Calculated properties

When orthorhombic Ba3AlSb3 (space group No. 64) is calculated with r²SCAN with spin–orbit coupling, the r²SCAN energy gap with spin-orbit interaction is 0.62 eV.
We ran r²SCAN with spin–orbit coupling on orthorhombic La2SnO2S3 (space group No. 62) and found that its r²SCAN energy gap with spin-orbit interaction is 2.10 eV.
When COS (space group R3m) is calculated with r²SCAN with spin–orbit coupling, the r²SCAN energy gap with spin-orbit interaction is 5.04 eV.
When rhombohedral HfHTeCl (space group No. 160) is calculated with r²SCAN with spin–orbit coupling, the r²SCAN energy gap with spin-orbit interaction is 1.69 eV.
When monoclinic Cs2Rb4Zn2O5 (space group No. 12) is calculated with r²SCAN with spin–orbit coupling, the r²SCAN energy gap with spin-orbit interaction is 2.07 eV.
When monoclinic SnGe2Se6 (space group No. 15) is calculated with r²SCAN with spin–orbit coupling, the r²SCAN energy gap with spin-orbit interaction is 1.45 eV.
When monoclinic RbCoC4O4 (space group No. 15) is calculated with r²SCAN with spin–orbit coupling, the r²SCAN energy gap with spin-orbit interaction is 4.20 eV.
We ran r²SCAN with spin–orbit coupling on orthorhombic BaLaCuTeSeS (space group No. 62) and found that its r²SCAN energy gap with spin-orbit interaction is 1.02 eV.
When orthorhombic CsI2Br (space group No. 62) is calculated with r²SCAN with spin–orbit coupling, the r²SCAN energy gap with spin-orbit interaction is 2.00 eV.
When CaLa2O4 (space group Pnma) is calculated with r²SCAN with spin–orbit coupling, the r²SCAN energy gap with spin-orbit interaction is 3.47 eV.
When tetragonal ZrO2 (space group No. 85) is calculated with r²SCAN with spin–orbit coupling, the r²SCAN energy gap with spin-orbit interaction is 3.96 eV. When ZrO2 (phase not stated) is measured, the band gap is 5.8 eV (gate oxide).
We ran r²SCAN with spin–orbit coupling on monoclinic InGeF5 (space group No. 12) and found that its r²SCAN energy gap with spin-orbit interaction is 3.04 eV.
When triclinic CsAuSiH6 (space group No. 1) is calculated with r²SCAN with spin–orbit coupling, the r²SCAN energy gap with spin-orbit interaction is 4.11 eV.
When K2GeSe2S (space group P-1) is calculated with r²SCAN with spin–orbit coupling, the r²SCAN energy gap with spin-orbit interaction is 2.33 eV.
When monoclinic Sr2ZnSbAs (space group No. 11) is calculated with r²SCAN with spin–orbit coupling, the r²SCAN energy gap with spin-orbit interaction is 0.61 eV.
When tetragonal Ba2HI2F (space group No. 115) is calculated with r²SCAN with spin–orbit coupling, the r²SCAN energy gap with spin-orbit interaction is 3.90 eV.
When cubic Sr2ScVO6 (space group No. 225) is calculated with r²SCAN with spin–orbit coupling, the r²SCAN energy gap with spin-orbit interaction is 1.61 eV.
When CsAuCl2 (space group R-3m) is calculated with r²SCAN with spin–orbit coupling, the r²SCAN energy gap with spin-orbit interaction is 3.76 eV.
When monoclinic C4H10N12O2 (space group No. 9) is calculated with r²SCAN with spin–orbit coupling, the r²SCAN energy gap with spin-orbit interaction is 3.00 eV.
When monoclinic Y2Te3 (space group No. 15) is calculated with r²SCAN with spin–orbit coupling, the r²SCAN energy gap with spin-orbit interaction is 0.60 eV.
We ran r²SCAN with spin–orbit coupling on C12H8N2NaO8P (space group P-1) and found that its r²SCAN energy gap with spin-orbit interaction is 2.67 eV.
We ran r²SCAN with spin–orbit coupling on orthorhombic Ba5(BO3)3Br (space group No. 20) and found that its r²SCAN energy gap with spin-orbit interaction is 4.39 eV.
When WO3 (space group P63cm) is calculated with r²SCAN with spin–orbit coupling, the r²SCAN energy gap with spin-orbit interaction is 2.25 eV. In experiments on WO3 (P21/c), the band gap is 2.6 eV (n-type).
We ran r²SCAN with spin–orbit coupling on C8H6FNO (space group P21) and found that its r²SCAN energy gap with spin-orbit interaction is 3.29 eV.